Computed values

crystal  system  method  remark  result
Cr-doped wurtzite AlN with Cr on 16.7% of cation sites  fully relaxed, single Al40Cr8N48 SQS  r2SCAN+rVV10  the gap is narrow, which makes responses unsure  effective frequency of polar phonons polarised perpendicular to c 606 cm^-1; effective polar phonon frequency along the c axis 572 cm^-1
tetragonal HfO2 in P42/nmc with Al at 6.25% of the cation sites, compensating O vacancies at 1.56% and non-compensating O vacancies at 1.56% of the O sites  fully relaxed, single Hf30Al2O62 SQS  r2SCAN+rVV10  the tetragonal cell is distorted, and is tetragonal only on average; the cell is held, and may deform if free  effective polar vibrational mode frequency 259 cm^-1